| compound | space group | method | gap slope with pressure [meV/GPa] | theoretical gap slope with log volume [eV] | theoretical least direct gap slope with log volume [eV] | hydrostatic bulk modulus [GPa] |
|---|---|---|---|---|---|---|
| In2Sr3O6 | #139 | DFT-r2SCAN | 17.8 | -1.93 | -2.85 | 109 |
| MgAlF5 | Immm | DFT-r2SCAN | 59.9 | -6.42 | -6.42 | 107 |